{"formula": "GeO₄U", "sg": "#88", "case": "neutral V_Ge, 24-atom cell", "xc": "GGA-PBEsol", "average outward relaxation of the first-neighbor shell around the defect [angstrom]": 0.361, "largest displacement of a host atom [angstrom]": 0.391}
{"formula": "TaNbMo2C2", "sg": "P3m1", "case": "neutral C vacancy (next to 3 Mo and 3 Ta), 24-atom cell", "xc": "r2SCAN meta-GGA", "average outward relaxation of the first-neighbor shell around the defect [angstrom]": 0.016, "largest displacement of a host atom [angstrom]": 0.076}
{"formula": "NiPd₂Zn", "sg": "#123", "case": "neutral V_Pd, 32-atom cell", "xc": "GGA-PBEsol", "average outward relaxation of the first-neighbor shell around the defect [angstrom]": -0.120, "largest displacement of a host atom [angstrom]": 0.128}
{"formula": "Mg10LaPd2", "sg": "P-1", "case": "neutral Pd vacancy, 26-atom cell", "xc": "r2SCAN meta-GGA", "average outward relaxation of the first-neighbor shell around the defect [angstrom]": 0.013, "largest displacement of a host atom [angstrom]": 0.090}
{"formula": "Al₂IrRu₃Ti₂", "sg": "#123", "case": "neutral Ti_Ru (next to 8 Ti), 32-atom cell", "xc": "r2SCAN meta-GGA", "average outward relaxation of the first-neighbor shell around the defect [angstrom]": 0.050, "largest displacement of a host atom [angstrom]": 0.051}
{"formula": "Ba₃Gd₄O₉", "sg": "#146", "case": "neutral V_Gd (site 1 of 4), 32-atom cell", "xc": "GGA-PBEsol", "average outward relaxation of the first-neighbor shell around the defect [angstrom]": 0.318, "largest displacement of a host atom [angstrom]": 0.879}
{"formula": "GaIr₃La₂", "sg": "#166", "case": "neutral Ga_Ir, 24-atom cell", "xc": "r2SCAN meta-GGA", "average outward relaxation of the first-neighbor shell around the defect [angstrom]": 0.029, "largest displacement of a host atom [angstrom]": 0.157}
{"formula": "CaMg11Pd", "sg": "C2/m", "case": "neutral Pd vacancy, 52-atom cell", "xc": "r2SCAN meta-GGA", "average outward relaxation of the first-neighbor shell around the defect [angstrom]": 0.068, "largest displacement of a host atom [angstrom]": 0.167}
{"formula": "Ge₄SeSn₂Te₅", "sg": "#6", "case": "neutral Sn_Ge (next to 1 Se and 5 Te), 24-atom cell", "xc": "r2SCAN meta-GGA", "average outward relaxation of the first-neighbor shell around the defect [angstrom]": 0.032, "largest displacement of a host atom [angstrom]": 0.142}
{"formula": "CrCu₂Pt₉", "sg": "#123", "case": "neutral V_Cu, 48-atom cell", "xc": "GGA-PBEsol", "average outward relaxation of the first-neighbor shell around the defect [angstrom]": -0.027, "largest displacement of a host atom [angstrom]": 0.033}
{"formula": "HfSe₈TaZr₂", "sg": "#10", "case": "neutral V_Se (site 2 of 4), 24-atom cell", "xc": "rVV10", "average outward relaxation of the first-neighbor shell around the defect [angstrom]": 0.343, "largest displacement of a host atom [angstrom]": 0.488}
{"formula": "Cs₂F₅OSb", "sg": "#107", "case": "neutral V_Cs, 36-atom cell", "xc": "r2SCAN meta-GGA", "average outward relaxation of the first-neighbor shell around the defect [angstrom]": 0.144, "largest displacement of a host atom [angstrom]": 0.306}
{"formula": "Fe₂HfO₆Pb", "sg": "#38", "case": "neutral V_O (next to 2 Fe and 1 Hf), 30-atom cell", "xc": "GGA-PBEsol", "remark": "not the ground state", "average outward relaxation of the first-neighbor shell around the defect [angstrom]": 0.007, "largest displacement of a host atom [angstrom]": 0.381}
{"formula": "Al₄CoFe₂", "sg": "#139", "case": "neutral Co_Al, 28-atom cell", "xc": "r2SCAN meta-GGA", "remark": "doubtful", "average outward relaxation of the first-neighbor shell around the defect [angstrom]": -0.006, "largest displacement of a host atom [angstrom]": 0.088}
{"formula": "GaInMn₂O₆", "sg": "#146", "case": "neutral Ga_Mn (site 1 of 2), 40-atom cell", "xc": "r2SCAN meta-GGA", "average outward relaxation of the first-neighbor shell around the defect [angstrom]": 0.056, "largest displacement of a host atom [angstrom]": 0.086}
{"formula": "CrIr₂Rh", "sg": "#139", "case": "neutral V_Ir, 32-atom cell", "xc": "r2SCAN meta-GGA", "average outward relaxation of the first-neighbor shell around the defect [angstrom]": -0.020, "largest displacement of a host atom [angstrom]": 0.056}
{"formula": "MgPd₄Ti₂Zn", "sg": "#166", "case": "neutral V_Zn, 32-atom cell", "xc": "r2SCAN meta-GGA", "average outward relaxation of the first-neighbor shell around the defect [angstrom]": -0.052, "largest displacement of a host atom [angstrom]": 0.073}
{"formula": "In4GaP5", "sg": "I-4", "case": "neutral P-on-In antisite, 30-atom cell", "xc": "r2SCAN meta-GGA", "average outward relaxation of the first-neighbor shell around the defect [angstrom]": -0.094, "largest displacement of a host atom [angstrom]": 0.210}
{"formula": "hexagonal F₆GeRb₂", "sg": "#186", "case": "neutral V_F (5-fold site), 36-atom cell", "xc": "r2SCAN meta-GGA", "average outward relaxation of the first-neighbor shell around the defect [angstrom]": -0.168, "largest displacement of a host atom [angstrom]": 0.240}
{"formula": "K₂Te₂Zn", "sg": "#15", "case": "neutral Te_Zn, 30-atom cell", "xc": "r2SCAN meta-GGA", "average outward relaxation of the first-neighbor shell around the defect [angstrom]": 0.341, "largest displacement of a host atom [angstrom]": 0.781}
{"formula": "CdGeNa₂Se₄", "sg": "#82", "case": "neutral V_Na (site 1 of 2), 32-atom cell", "xc": "GGA-PBEsol", "average outward relaxation of the first-neighbor shell around the defect [angstrom]": -0.252, "largest displacement of a host atom [angstrom]": 0.701}
{"formula": "BC₄N₄Rb", "sg": "#88", "case": "neutral C_B, 40-atom cell", "xc": "r2SCAN meta-GGA", "average outward relaxation of the first-neighbor shell around the defect [angstrom]": -0.091, "largest displacement of a host atom [angstrom]": 0.236}
{"formula": "MgO₄Ru", "sg": "#30", "case": "neutral V_Mg, 24-atom cell", "xc": "r2SCAN meta-GGA", "average outward relaxation of the first-neighbor shell around the defect [angstrom]": 0.097, "largest displacement of a host atom [angstrom]": 0.160}
{"formula": "TaTiW₂", "sg": "#164", "case": "neutral V_W (next to 4 Ti and 4 W), 36-atom cell", "xc": "r2SCAN meta-GGA", "average outward relaxation of the first-neighbor shell around the defect [angstrom]": -0.056, "largest displacement of a host atom [angstrom]": 0.125}
{"formula": "AlCu₂Pt", "sg": "#123", "case": "neutral V_Cu, 32-atom cell", "xc": "r2SCAN meta-GGA", "average outward relaxation of the first-neighbor shell around the defect [angstrom]": -0.028, "largest displacement of a host atom [angstrom]": 0.087}
{"formula": "Au₅MnZn₂", "sg": "#55", "case": "neutral V_Mn, 32-atom cell", "xc": "r2SCAN meta-GGA", "average outward relaxation of the first-neighbor shell around the defect [angstrom]": -0.059, "largest displacement of a host atom [angstrom]": 0.156}
{"formula": "Ti2WMoS8", "sg": "Pmm2", "case": "neutral Mo-on-Ti antisite (site 1 of 2), 24-atom cell", "xc": "r2SCAN+D3(BJ)", "average outward relaxation of the first-neighbor shell around the defect [angstrom]": -0.015, "largest displacement of a host atom [angstrom]": 0.038}
{"formula": "HfPtSe₆Zr", "sg": "#156", "case": "neutral Pt_Se (site 5 of 6), 36-atom cell", "xc": "r2SCAN+rVV10", "average outward relaxation of the first-neighbor shell around the defect [angstrom]": -0.108, "largest displacement of a host atom [angstrom]": 0.158}
{"formula": "Nb₄Pt", "sg": "#69", "case": "neutral Pt_Nb (next to 10 Nb and 4 Pt), 35-atom cell", "xc": "r2SCAN meta-GGA", "average outward relaxation of the first-neighbor shell around the defect [angstrom]": -0.003, "largest displacement of a host atom [angstrom]": 0.085}
{"formula": "Al₄BaSr", "sg": "#216", "case": "neutral V_Al, 24-atom cell", "xc": "r2SCAN meta-GGA", "average outward relaxation of the first-neighbor shell around the defect [angstrom]": 0.145, "largest displacement of a host atom [angstrom]": 0.182}
{"formula": "Cu₂Pt₉W", "sg": "#123", "case": "neutral V_Pt (site 1 of 4), 48-atom cell", "xc": "r2SCAN meta-GGA", "average outward relaxation of the first-neighbor shell around the defect [angstrom]": -0.077, "largest displacement of a host atom [angstrom]": 0.104}
{"formula": "Al₅CoHf", "sg": "#123", "case": "neutral V_Hf, 28-atom cell", "xc": "r2SCAN meta-GGA", "average outward relaxation of the first-neighbor shell around the defect [angstrom]": -0.049, "largest displacement of a host atom [angstrom]": 0.055}